[r²SCAN] IrTi4Zn (P4/mmm, #123): titanium 3d occupation number per atom = 3.0, occupied Ti 3d band centre relative to EF = -1.53 eV, iridium 5d occupation number per atom = 8.0, occupied Ir 5d band centre relative to EF = -3.72 eV, zinc 3d occupation number per atom = 9.9, occupied Zn 3d band centre relative to EF = -7.23 eV
[r²SCAN] Ba2CaUO6 (P21/c): modulus of rigidity (G) = 45.3 GPa, E-modulus = 119 GPa, Poisson's coefficient ν = 0.31, density ρ = 6.58 g/cm³, K = 103 GPa, universal anisotropic index = 0.08
[r²SCAN] Ga3Hf (I4/mmm, #139): bare conduction-electron plasma energy Ep = 5.12 eV, smallest eigenvalue of the unscreened plasma frequency tensor = 3.92 eV, lowest plasmon energy ħω_pl = 15.21 eV, percentage of solar radiation absorbed by an opaque slab = 39 %, visible light transmittance of a 10 nm film = 11 %, hyperbolic spectral bandwidth Δ(ħω) = 0.00 eV
[r²SCAN] In3Rh4Ti (I4/mmm, #139): volume = 16 Å^3/atom
[r²SCAN] Zr3Pd2ZnAl3 (P-62m): abs. cross section per particle volume (small sphere in water, 400–700 nm) = 15 μm²/μm³, abs. cross section per particle volume (small sphere in water, 700–1350 nm) = 3.8 μm²/μm³
[r2SCAN+rVV10] Fe4S5 (P4/n, #85): ⟨V_Bader⟩(Fe) = 11.6 Å³, ⟨V_Bader⟩(S) = 26.9 Å³
[r²SCAN] C3Mn2Sc2 (C2/m, #12): C46 = 13.8 GPa
[r²SCAN] FeMg2Rh3 (P4/mmm, #123): ⟨V_Bader⟩(Mg) = 5.1 Å³, ⟨V_Bader⟩(Fe) = 10.5 Å³, ⟨V_Bader⟩(Rh) = 21.6 Å³
[r²SCAN] CdCoTb4 (F-43m, #216): zz component of the Co electric-field-gradient tensor in its principal axis system = 5.75 ×10²¹ V/m², EFG asymmetry parameter η at the Co site = 0.00, Co quadrupolar coupling magnitude = 58.4 MHz, highest nuclear quadrupole resonance frequency of cobalt = 12.5 MHz, zz component of the Cd electric-field-gradient tensor in its principal axis system = 0.69 ×10²¹ V/m², EFG asymmetry parameter η at the Cd site = 0.00
[r²SCAN] Nb4S8Sb (P63/mmc, #194): ⟨V_Bader⟩(Nb) = 13.2 Å³, ⟨V_Bader⟩(Sb) = 21.6 Å³, ⟨V_Bader⟩(S) = 24.4 Å³
[r2SCAN+U] AsMnO4 (Cmmm, #65): mean combined spin moment of each Mn atom and the polarization it induces = 4 μB
[r2SCAN shifted to the HSE06 gap] O6PmSbSn (P-31c, #163) (remark: 4f levels left out): threshold energy for direct absorption of 1 per micrometer = 5.30 eV, calculated absorption threshold measured from the band-gap energy = 0.30 eV, threshold energy for direct absorption of 10 per micrometer = 5.99 eV, α_dir(589 nm) = 0.00 per μm, ideal solar cell efficiency for a 0.5 μm thick absorber with direct absorption only = 0.0 %
[r²SCAN] HfSnZr (P4/nmm, #129): calculated band-gap energy (incl. SOC) = 0.00 eV
[r²SCAN] B6C3Pa2Sc (P6/mmm, #191): average interband dielectric loss factor ε″ over the 800–2500 nm band = 24
[r²SCAN] Mn (Im-3m, #229): bare conduction-electron plasma energy Ep = 5.94 eV, lowest plasmon energy ħω_pl = 6.31 eV, percentage of solar radiation absorbed by an opaque slab = 47 %, visible light transmittance of a 10 nm film = 44 %, average interband dielectric loss factor ε″ over the 800–2500 nm band = 4.6
[r²SCAN] PS2SbY4 (P2/m, #10): imaginary part of the interband dielectric function at 0.5 eV = 22, imaginary part of the interband dielectric function at 0.75 eV = 6.9, imaginary part of the interband dielectric function at 1 eV = 6.9, imaginary part of the interband dielectric function at 1.25 eV = 4.0, imaginary part of the interband dielectric function at 1.5 eV = 3.7, imaginary part of the interband dielectric function at 2 eV = 4.2